cubic Ga1 Mn3 N1 [Pm-3m] / GGA-PBE / DOS near E_F (about ±0.2 eV) 0.715 states/eV per atom / spin polarisation near the Fermi level -29.79 % / maximum local spin moment 1.032 μ_B [lab value: ordered moment 2.34 μB (cubic, for Mn, 4.2 K)]
hexagonal Al6 Ta1 W1 [P-6m2], constrained to the TaWCu₆ lattice / optB88-vdW / DOS near E_F (about ±0.2 eV) 0.437 states/eV per atom
orthorhombic C3 Si1 Sn4 [Pmm2], under 1 GPa / DFT-LDA / DOS near E_F (about ±0.2 eV) 0.351 states/eV per atom
trigonal F2 P2 Pt1 Rh1 [P3m1], under 1.5 GPa / revPBE / DOS near E_F (about ±0.2 eV) 0.380 states/eV per atom
monoclinic As1 Cr1 P1 [C2/m], +4.5% [010]/[001] shear strain / GGA-PBEsol / DOS near E_F (about ±0.2 eV) 0.252 states/eV per atom / strain energy E_s 7.562 meV atom⁻¹ / σ_shear 3.966 GPa
LiNd2AgSb4 [P-4m2] / GGA-PBE (remark: doubtful) / DOS near E_F (about ±0.2 eV) 0.868 states/eV per atom / spin polarisation near the Fermi level 54.08 %
orthorhombic C4 Ge1 Si4 Sn1 [Imm2], (001) in-plane biaxial strain of -2% / GFN1-xTB (tight binding) / DOS near E_F (about ±0.2 eV) 0.177 states/eV per atom / strain energy E_s 8.674 meV atom⁻¹ / mean in-plane stress σ_∥ (positive = tensile) -5.363 GPa
hexagonal Ge1 Nb2 Sn1 [P-6m2] / GGA-PBE / DOS near E_F (about ±0.2 eV) 0.862 states/eV per atom
Ni2Ge [P63/mmc], +3% uniaxial strain along [0001] / r2SCAN meta-GGA / DOS near E_F (about ±0.2 eV) 0.590 states/eV per atom
trigonal Pt1 Re1 Se4 [P3m1], under 0.5 GPa / rev-vdW-DF2 / DOS near E_F (about ±0.2 eV) 0.554 states/eV per atom / spin polarisation near the Fermi level 77.19 % / maximum local spin moment 0.846 μ_B
orthorhombic Mo3 Nb1 W2 [Cmm2], (010) in-plane biaxial strain of +1.5% / r2SCAN+rVV10 / DOS near E_F (about ±0.2 eV) 0.472 states/eV per atom
orthorhombic Mo1 Si4 Ti3 [Pmmm], (010) biaxial strain, ε_∥ = -2.25%, ε_⊥ = 0 / GGA-PBEsol / DOS near E_F (about ±0.2 eV) 0.582 states/eV per atom / strain energy E_s 20.91 meV atom⁻¹ / mean in-plane stress σ_∥ (positive = tensile) -11.07 GPa
Nb2CN [R-3m] / WC / DOS near E_F (about ±0.2 eV) 0.312 states/eV per atom / Fermi velocity averaged over the Fermi surface 7.221 10⁵ m/s
NiAs-type CrAs [P6₃/mmc] / DFT-LDA / DOS near E_F (about ±0.2 eV) 0.618 states/eV per atom / spin polarisation near the Fermi level 21.55 % / maximum local spin moment 2.450 μ_B [lab value: CrAs (MnP type, Pnma): ordered moment 1.67 μB (for Cr, double-helix order)]
orthorhombic Ca1 Mo1 O3 [Cmcm], (001) in-plane biaxial strain of -1.5% / GGA-PBEsol / DOS near E_F (about ±0.2 eV) 0.423 states/eV per atom / strain energy E_s 6.114 meV atom⁻¹ / mean in-plane stress σ_∥ (positive = tensile) -5.748 GPa
cubic C1 Co3 Sc1 [Pm-3m] / GGA-PBEsol (remark: doubtful) / DOS near E_F (about ±0.2 eV) 0.351 states/eV per atom
hexagonal P1 Zn1 Zr1 [P-62m], +2.4% [0001] uniaxial strain, lateral dimensions fixed / GGA-PBE / DOS near E_F (about ±0.2 eV) 0.570 states/eV per atom / strain energy E_s 4.411 meV atom⁻¹ / uniaxial stress (tension positive) 3.908 GPa
AlCu [Pmmn] / RPBE / DOS near E_F (about ±0.2 eV) 0.247 states/eV per atom
orthorhombic C1 Hf4 N3 [Pmmm], +1.2% [001] uniaxial strain / GGA-PBE / DOS near E_F (about ±0.2 eV) 0.286 states/eV per atom / strain energy E_s 2.008 meV atom⁻¹ / uniaxial stress (tension positive) 4.562 GPa
B2 PdAl [Pm-3m], at 10 GPa / r2SCAN meta-GGA / DOS near E_F (about ±0.2 eV) 0.290 states/eV per atom / Fermi velocity averaged over the Fermi surface 10.54 10⁵ m/s / melting temperature 2245 K [lab value: PdAl (cubic, Pm-3m) at ambient pressure: melting point 1916 K (melting or decomposition, not distinguished)]
monoclinic Co1 Ni1 Pt2 Si4 [Pm], constrained to the CoPt₂NiGe₄ lattice / r2SCAN+rVV10 / DOS near E_F (about ±0.2 eV) 0.342 states/eV per atom
Heusler LiAg₂In [Fm-3m], -1% [111] uniaxial strain / WC / DOS near E_F (about ±0.2 eV) 0.279 states/eV per atom / Fermi velocity averaged over the Fermi surface 12.38 10⁵ m/s
tetragonal Ge1 Si1 [I-4m2] / GGA-PBEsol / DOS near E_F (about ±0.2 eV) 0.362 states/eV per atom
monoclinic Au3 Cu1 Sn4 [P2/m], (010) in-plane biaxial strain of -0.8% / LAK / DOS near E_F (about ±0.2 eV) 0.305 states/eV per atom